- CoW (space group P-6m2, No. 187): DFT-r2SCAN total magnetic moment per atom 0.45 Bohr magnetons per atom